DFT results

Crystal; Symmetry; Functional; Remark; Result
MgTiPt₂; P4/mmm; r2SCAN; -; "average Mg Bader charge 1.60 e; average Ti Bader charge 1.50 e; average Pt Bader charge -1.55 e"
Cs₂Na₃TlI₆; C2/m; r²SCAN+rVV10; -; V/N 41.2 Å³/atom
SrNiAs; P6₃/mmc; r2SCAN; -; V/N 21.5 Å³/atom
KPrTe₄; P4/nbm; r²SCAN+rVV10; -; "mean Bader atomic volume of potassium 22.2 Å^3; mean Bader atomic volume of praseodymium 21.6 Å^3; mean Bader atomic volume of tellurium 41.6 Å^3"
InSnF₆; Fm3̄m; r2SCAN; -; "closest Sn–F contact distance 2.09 Å; closest In–F contact distance 2.11 Å"
TiPd₂; I4/mmm; r2SCAN; -; V/N 15.2 Å³/atom
Zr₄CoP; P4/mcc; r2SCAN; -; calculated bandgap energy 0.00 eV
MgPd₇As₂; I4/mmm; r2SCAN; -; average imaginary part of the interband relative permittivity (800–2500 nm) 37
Co₅Ni; P6̄2m; r2SCAN; -; "μ_0M_s 1.74 T; DOS spin polarization at E_F -69 %"
Rb₂NaUF₈; I4̄m2; r²SCAN+U; -; "closest U–F contact distance 2.20 Å; closest Na–F contact distance 2.63 Å; closest Rb–F contact distance 2.73 Å"
MgAg₂Ga; P4/mmm; r2SCAN; -; "volume-specific absorption cross-section σ_abs/V of a small sphere in H₂O (400–700 nm) 12 μm²/μm³; volume-specific absorption cross-section σ_abs/V of a small sphere in H₂O (700–1350 nm) 2.9 μm²/μm³"
Cs₃B₆H₁₂Se₄Br; P6₃mc; r2SCAN; -; bulk modulus K 12 GPa
Hf₂CP; P6₃/mmc; r2SCAN; -; "absorptive part of the interband relative permittivity at 3 eV 18; absorptive part of the interband relative permittivity at 5 eV 8.9"
MgPd₂Cu; Fm3̄m; r2SCAN; -; "absorptive part of the interband relative permittivity at 3 eV 9.8; absorptive part of the interband relative permittivity at 5 eV 5.8"
CeCo₃B₂; P6/mmm; r2SCAN; -; "B 2p electron count per atom (filled states) 2.6; occupied B 2p band centre relative to E_F -4.01 eV"
TiGeF₆; Fm3̄m; r²SCAN+U; -; "average Ti Bader charge 2.59 e; average Ge Bader charge 1.67 e; average F Bader charge -0.71 e"
Mn9Fe4O24; Cm; r²SCAN+U shifted to the HSE06 gap; -; "long-wavelength refractive index 2.41; ε_inf 5.83; n at 589 nm 2.59; Δn (long-wavelength limit) 0.038; Δn at 589 nm 0.054; absorption threshold for vertical transitions at α = 1 μm⁻¹ 2.76 eV"
CaTi₂Rh₂; I4/mmm; r2SCAN; -; "real relative permittivity (n² − k²) at 633 nm 2.2; imaginary part of the dielectric function at 633 nm 16"
RuRhInSn; Pmmm; r2SCAN; -; "PDOS(E_F) of ruthenium 4d orbitals per eV per atom of Ru 0.62; PDOS(E_F) of rhodium 4d orbitals per eV per atom of Rh 0.47; PDOS(E_F) of indium 5s orbitals per eV per atom of In 0.056; PDOS(E_F) of indium 5p orbitals per eV per atom of In 0.11; PDOS(E_F) of tin 5s orbitals per eV per atom of Sn 0.097; PDOS(E_F) of tin 5p orbitals per eV per atom of Sn 0.15"
La₄ZnGa₃; I4/mmm; r2SCAN; -; worst-axis resistivity scaling figure of merit ρ_0 × λ 23.6 ×10⁻¹⁶ Ω m²
TiVGa2; P4/mmm; r2SCAN; -; "average Ti Bader charge 1.05 e; average V Bader charge 0.51 e; average Ga Bader charge -0.78 e"
La₅Co₂Al₃; Cmcm; r2SCAN; elastically unstable; "second-order elastic constant C44 27.2 GPa; second-order elastic constant C55 19.5 GPa; second-order elastic constant C66 -18.8 GPa"
CsPdGaF₆; P312; r2SCAN; -; V/N 18.8 Å³/atom
La₇Zn₃N₂; Cmmm; r2SCAN; -; "volume-specific absorption cross-section σ_abs/V of a small sphere in H₂O (400–700 nm) 26 μm²/μm³; volume-specific absorption cross-section σ_abs/V of a small sphere in H₂O (700–1350 nm) 5.5 μm²/μm³"
LaBiCl₆; C2/m; HSE06; -; calculated bandgap energy 4.70 eV
Rb₂UO₂Cl₄·2H₂O; P1̄; r2SCAN; -; energy spacing of the two uppermost valence bands 0.10 eV
Zr₁₀WSb₅; I422; r2SCAN; -; "average Zr Bader charge 1.02 e; average W Bader charge -1.79 e; average Sb Bader charge -1.69 e"
Zr₅Ir₂; C2/c; r2SCAN; -; "Zr 4d electron count per atom (filled states) 3.0; occupied Zr 4d band centre relative to E_F -2.12 eV; Ir 5d electron count per atom (filled states) 7.9; occupied Ir 5d band centre relative to E_F -3.55 eV"
CaLaON; Pbcm; r²SCAN+SOC; -; "spin-splitting energy ΔE (VB) 0.00 meV; coefficient α of the SOC-induced valence-band spin splitting 0.00 eV Å; spin-orbit-induced spin splitting in the conduction band 0.00 meV; conduction-band spin-splitting constant α 0.00 eV Å"
KCuPO4; P21; r²SCAN+U; -; "O 2p electron count per atom (filled states) 5.1; mean energy of the filled oxygen 2p states measured from the valence band edge -2.81 eV"
Ba₂BiCoO₅; Cmc2₁; r²SCAN+U; -; V/N 17.4 Å³/atom
TmWO₄Cl; P1̄; r²SCAN shifted to the HSE06 gap; -; "long-wavelength refractive index 1.90; ε_inf 3.61; n at 589 nm 1.93; Δn (long-wavelength limit) 0.069; Δn at 589 nm 0.074; Abbe number V_d 36"